Computed values

Q: What does SevenNet-0 (machine-learned potential) give for MnCo<sub>3</sub> in R-3m, #166 ((0001) biaxial strain, ε = -1.5%)?
A: The energy relative to the unstrained structure is 6.803 meV per atom and the average in-plane stress (σ<sub>xx</sub> + σ<sub>yy</sub>)/2 (tensile > 0) is -7.686 GPa.

Q: What does SevenNet-0 (machine-learned potential) give for ordered Sc<sub>0.625</sub>Al<sub>0.125</sub>In<sub>0.25</sub>N in P2, #3 ((001) biaxial strain, ε = -2.25%)?
A: The energy relative to the unstrained structure is 15.19 meV per atom and the average in-plane stress (σ<sub>xx</sub> + σ<sub>yy</sub>)/2 (tensile > 0) is -9.803 GPa.

Q: What does GFN1-xTB (tight binding) give for ordered In<sub>0.6</sub>Al<sub>0.4</sub>As in R3m, #160 ((0001) biaxial strain, ε = +1%)?
A: The energy relative to the unstrained structure is 1.324 meV per atom and the average in-plane stress (σ<sub>xx</sub> + σ<sub>yy</sub>)/2 (tensile > 0) is 0.836 GPa.

Task: estimate the PBE result for tetragonal perovskite PbTiO<sub>3</sub> ((100) biaxial strain, ε = +2.4%).
Answer: energy relative to the unstrained structure 4.639 meV per atom and average in-plane stress (σ<sub>xx</sub> + σ<sub>yy</sub>)/2 (tensile > 0) 2.372 GPa

Q: What does PET-OMat-S+D3(BJ) (machine-learned potential) give for Yb<sub>2</sub>Ti<sub>2</sub>O<sub>7</sub> in Fd-3m, #227 ((001) biaxial strain, ε = +3%)?
A: The energy relative to the unstrained structure is 24.32 meV per atom and the average in-plane stress (σ<sub>xx</sub> + σ<sub>yy</sub>)/2 (tensile > 0) is 10.98 GPa.

Q: What does SevenNet-l3i5 (machine-learned potential) give for a two-dimensional structure of CoBr<sub>2</sub> (biaxial in-plane strain ε = +3%)?
A: The energy relative to the unstrained structure is 11.69 meV per atom and the average in-plane stress (tensile positive) is 1.492 N/m.

Task: estimate the PBE+D3(BJ) result for alpha-SnO in P4/nmm, #129 ((001) biaxial strain, ε = +1%).
Answer: energy relative to the unstrained structure 1.755 meV per atom and average in-plane stress (σ<sub>xx</sub> + σ<sub>yy</sub>)/2 (tensile > 0) 1.596 GPa

Q: What does LDA give for ordered Sn<sub>0.2</sub>Ge<sub>0.8</sub>Se in Cm, #8 ((001) biaxial strain, ε = -2%)?
A: The energy relative to the unstrained structure is 5.944 meV per atom and the average in-plane stress (σ<sub>xx</sub> + σ<sub>yy</sub>)/2 (tensile > 0) is -2.132 GPa.

Task: estimate the rigid-ion Morse (force field) result for GeSi2O6 in C2 (+1% uniaxial strain along [001]).
Answer: energy relative to the unstrained structure 0.329 meV per atom and uniaxial stress (tension positive) 0.761 GPa

Task: estimate the MACE-MPA-0 (machine-learned potential) result for Y2ZrO5 in Pnma (+1% uniaxial strain along [001]).
Answer: energy relative to the unstrained structure 0.568 meV per atom and uniaxial stress (tension positive) 1.225 GPa

Q: What does MACE-MPA-0+D3(BJ) (machine-learned potential) give for Hf<sub>2</sub>ZrSi<sub>3</sub>N<sub>8</sub> in P1, #1 ((010) biaxial strain, ε = +1%)?
A: The energy relative to the unstrained structure is 2.058 meV per atom and the average in-plane stress (σ<sub>xx</sub> + σ<sub>yy</sub>)/2 (tensile > 0) is 2.835 GPa.

Q: What does PET-OMat-S (machine-learned potential) give for ordered Hf<sub>0.5</sub>Ti<sub>0.5</sub>O<sub>2</sub> in Pmmm, #47 (-1.5% strain applied along the [010] axis)?
A: The energy relative to the unstrained structure is 3.256 meV per atom and the uniaxial stress (tension positive) is -5.986 GPa.

Q: What does PBE give for ordered Ga<sub>0.5</sub>Al<sub>0.5</sub>P<sub>0.5</sub>Sb<sub>0.5</sub> in R3m, #160 ((0001) biaxial strain, ε = -1%)?
A: The energy relative to the unstrained structure is 2.326 meV per atom and the average in-plane stress (σ<sub>xx</sub> + σ<sub>yy</sub>)/2 (tensile > 0) is -1.443 GPa.

Q: What does PBE+D3(BJ) give for 2H-WSe<sub>2</sub> ((0001) biaxial strain, ε = +1%)?
A: The energy relative to the unstrained structure is 2.736 meV per atom and the average in-plane stress (σ<sub>xx</sub> + σ<sub>yy</sub>)/2 (tensile > 0) is 2.244 GPa.

Q: What does PBE give for InAlS<sub>3</sub> in R3c, #161 (under +4.5% shear between [11-20] and [0001])?
A: The energy relative to the unstrained structure is 3.846 meV per atom and the τ is 1.363 GPa.

Task: estimate the PBEsol result for Ga<sub>6</sub>P<sub>2</sub>As<sub>3</sub>Sb in Cm, #8 (under +6.75% shear between [100] and [010]).
Answer: energy relative to the unstrained structure 11.69 meV per atom and τ 2.424 GPa